Calculated properties

At the optB88-vdW//rev-vdW-DF2 level, HCl on the Ni/Si-terminated (111) surface of NiSi at an initial Cl coverage of 3.5 atoms nm⁻² (cell cross-section 1.16 nm^2) (remark: the same calculation in rev-vdW-DF2 missed its lab check on clean surfaces) shows a ΔE_ads (negative for stable adsorption) of -0.32 eV and an adsorption energy difference from the bare surface (positive if weaker) of -0.01 eV.

At the r²SCAN+rVV10 level, TiCl4 adsorbed at the a-HfO2 surface with an F density of 6.7 per nm² (adsorbed without dissociation, 0.84/nm²) (remark: not checked against measurements; one small patch, and a learned potential made the glass; the surface is metastable, as it has a lower form; a bond of the surface opens) shows a binding energy to the surface (negative if bound) of -1.28 eV.

According to rev-vdW-DF2, Ru(acac)3 adsorbed on Ru(0001) precovered with 5.7 NH per nm² (1.59 nm² cell, acac: acetylacetonate) (remark: this method missed its lab check on clean surfaces) has a ΔE_ads (negative for stable adsorption) of -1.76 eV and an adsorption energy difference from the bare surface (positive if weaker) of 1.39 eV.

According to rev-vdW-DF2//r²SCAN+rVV10, atomic N adsorbed on Si(100)-(2×1), with one OH and one H on each dimer, and every OH on the same side of the row (coverage 0.85 per nm²) (remark: not checked against measurements; the gap nearly closes, so it's sensitive to the cell and method; a bond of the surface opens) has a binding energy to the surface (negative if bound) of -5.23 eV and an adsorption energy per half N2 molecule consumed, free N2 as reference of -0.07 eV.

According to ωB97M-V//r²SCAN+rVV10, RuO4 adsorbed on Si-CH3-terminated a-SiO2 (4.1 Si-CH3 nm⁻²) (adsorbed without dissociation, 0.69/nm²) (remark: not checked against measurements; one small patch, and a learned potential made the glass; at best metastable, as a reacted form is lower in r2SCAN+rVV10) has a binding energy to the surface (negative if bound) of -0.54 eV.

According to rev-vdW-DF2, CO2 adsorbed on Rh(211) (remark: this method missed its lab check) has a ΔE_ads (negative for stable adsorption) of -0.69 eV and an E_form (ref. H2O(g), CH4(g), H2(g)) of 1.29 eV.

According to RPBE//rev-vdW-DF2, adsorbed (CH3)3CNH2 on Si-terminated TaSi2(10-12) (remark: the same calculation in rev-vdW-DF2 missed its lab check) has a ΔE_ads (negative for stable adsorption) of -0.38 eV and an E_form (ref. CH4(g), NH3(g), H2(g)) of 2.95 eV.

According to rev-vdW-DF2//r²SCAN+rVV10, SiHMe3 adsorbed on a free sheet of graphene (coverage 0.77 per nm², intact) (remark: not checked against measurements) has a binding energy to the surface (negative if bound) of -0.33 eV.

At the r²SCAN+rVV10 level, H2O adsorbed on GaN(0001), with H on three in four of the top Ga atoms (coverage 0.95 per nm², intact) (remark: not checked against measurements; the slab has an unscreened polarization field) shows a binding energy to the surface (negative if bound) of -1.41 eV.

At the HSE06-D3//r²SCAN+rVV10 level, HfCl4 adsorbed on fluorinated rutile TiO2(110) with 5.2 terminal and 5.2 bridging F per nm² (adsorbed without dissociation, 0.87/nm²) (remark: not checked against measurements; depends on the slab's thickness; the surface is metastable, as it has a lower form) shows a binding energy to the surface (negative if bound) of -0.80 eV.

According to rev-vdW-DF2//r²SCAN+rVV10, OH(ads) on surface-fluorinated wurtzite-structure ZnO(10-10) with 11.9 F per 100 Å² (adsorbed without dissociation, 0.75/nm²) (remark: not checked against measurements; the gap nearly closes, so it's sensitive to the cell and method; the surface is metastable, as it has a lower form; a bond of the surface opens) has a binding energy to the surface (negative if bound) of -1.67 eV.

At the optB88-vdW//rev-vdW-DF2 level, Co(iPr-amd)2 adsorbed on Si-terminated CoSi2(111) precovered with 5.4 Cl per nm² (1.49 nm² cell, iPr-amd: N,N'-diisopropylacetamidinate) (remark: the same calculation in rev-vdW-DF2 missed its lab check on clean surfaces; includes a transfer of charge that depends on the cell, and is probably overstated) shows a ΔE_ads (negative for stable adsorption) of -2.86 eV.

According to r²SCAN+rVV10, thiophene adsorbed on Co(0001), with a full layer of H in fcc hollows (adsorbed without dissociation, 1.19/nm²) (remark: not checked against measurements; at best metastable, as a reacted form is lower in r2SCAN+rVV10) has a binding energy to the surface (negative if bound) of -0.49 eV.

According to RPBE//rev-vdW-DF2, surface-bound CH3CH2CHCH2 on PtSi (011) in the b < a < c axis setting, Si-terminated (remark: the same calculation in rev-vdW-DF2 missed its lab check) has a ΔE_ads (negative for stable adsorption) of -0.98 eV and a formation energy relative to CH4(g) and H2(g) of 2.85 eV.

At the vdW-DF2 level, SiCl2 on an initially clean (110) surface of RuAl (adsorbed without dissociation, 1.00/nm²) (remark: the same calculation in r2SCAN+rVV10 missed its lab check; at best metastable, as a reacted form is lower in r2SCAN+rVV10) shows a binding energy to the surface (negative if bound) of -2.30 eV.

According to r²SCAN+rVV10, NH2 adsorbed on the clean La2O3(0001) surface of the hexagonal phase (adsorbed without dissociation, 0.83/nm²) (remark: not checked against measurements) has a binding energy to the surface (negative if bound) of -0.67 eV.

According to RPBE//rev-vdW-DF2, the BBr3/W(110) adsorption system (remark: the same calculation in rev-vdW-DF2 missed its lab check; some starts fell apart, so it may be short-lived) has a ΔE_ads (negative for stable adsorption) of 0.09 eV and an E_form (ref. HBr(g), BH3(g), H2(g)) of -1.76 eV.

According to RPBE//rev-vdW-DF2, Ta(N(CH3)2)5 on Al-terminated Al3Ta(110) (remark: the same calculation in rev-vdW-DF2 missed its lab check) has a ΔE_ads (negative for stable adsorption) of 0.44 eV and a formation energy referenced to solid Ta and gas-phase CH4, NH3 and H2 of 11.87 eV.

According to r²SCAN+rVV10, methanol on the bare TiN(100) surface (adsorbed without dissociation, 0.86/nm²) (remark: this method missed its lab check; the program warned about an electronic state) has a binding energy to the surface (negative if bound) of -0.84 eV.

At the RPBE//rev-vdW-DF2 level, Hacac adsorbed on Al/Ir-terminated IrAl(110) (Hacac: acetylacetone (enol)) (remark: the same calculation in rev-vdW-DF2 missed its lab check) shows a ΔE_ads (negative for stable adsorption) of 0.11 eV and an E_form (ref. CH4(g), H2O(g), H2(g)) of 6.23 eV.

At the optB88-vdW//rev-vdW-DF2 level, TiF3 on Si-terminated C54 TiSi2(111) with 8.8 preadsorbed Si atoms per nm² (cell cross-section 1.36 nm^2) (remark: the same calculation in rev-vdW-DF2 missed its lab check on clean surfaces) shows a ΔE_ads (negative for stable adsorption) of -1.65 eV and an adsorption energy difference from the bare surface (positive if weaker) of 0.14 eV.

At the RPBE//rev-vdW-DF2 level, the MoI3/Mo(111) adsorption system (remark: the same calculation in rev-vdW-DF2 missed its lab check) shows a ΔE_ads (negative for stable adsorption) of -6.45 eV and a formation energy w.r.t. Mo(s) + HI(g) + H2(g) of -6.10 eV.

According to ωB97M-V//r²SCAN+rVV10, BF3 adsorbed on 4H-SiC(0001), with one OH on each top Si atom (coverage 1.02 per nm², intact) (remark: not checked against measurements; an idealized termination) has a binding energy to the surface (negative if bound) of -0.47 eV.

At the HSE06-D3//r²SCAN+rVV10 level, BF3 on clean β-Ga2O3(010) (adsorbed without dissociation, 0.73/nm²) (remark: not checked against measurements; the surface is metastable, as it has a lower form) shows a binding energy to the surface (negative if bound) of -2.38 eV.